First-principles data

formula  theory  remark  p [GPa]
a-N55Si45 (3.076 g/cc)  r2SCAN+rVV10  a learned potential made the glass  -2.2
a-C42Si35H23 (2.383 g/cc)  r2SCAN+rVV10  a learned potential made the glass  -4.1
a-B57Si43 (2.421 g/cc)  r2SCAN+rVV10  a learned potential made the glass  -2.5
a-C34Si30N19H17 (2.119 g/cc)  r2SCAN+rVV10  a learned potential made the glass  -1.8
amorphous Si58N29C8H5 at 2.353 g/cm³  r2SCAN+rVV10  a learned potential made the glass  -4.1
a-Si58N33O9 (2.595 g/cc)  r2SCAN+rVV10  a learned potential made the glass  -1.9
a-C95H5 (3.186 g/cc)  r2SCAN+rVV10  a learned potential made the glass; the glass is under strong stress  11.0
a-C56H44 (1.587 g/cc)  r2SCAN+rVV10  a learned potential made the glass  3.0
amorphous Si73H27 at 2.068 g/cm³  r2SCAN+rVV10  a learned potential made the glass  2.2
a-H4.7N51.9Si43.4 (2.8 g/cc)  r2SCAN+rVV10  a learned potential made the glass  -5.8
amorphous Si38H35N27 at 2.098 g/cm³  r2SCAN+rVV10  a learned potential made the glass  0.6
a-B45N45H10 (3.070 g/cc)  r2SCAN+rVV10  a learned potential made the glass; the glass is under strong stress  15.7
a-C60H40 (2.467 g/cc)  r2SCAN+rVV10  a learned potential made the glass; the glass is under strong stress  26.7
a-C91H9 (2.639 g/cc)  r2SCAN+rVV10  a learned potential made the glass  7.2
a-Si68H32 (1.842 g/cc)  r2SCAN+rVV10  a learned potential made the glass; the alloy has partly unmixed  0.4
a-Si64N21H8O7 (2.140 g/cc)  r2SCAN+rVV10  a learned potential made the glass  -3.0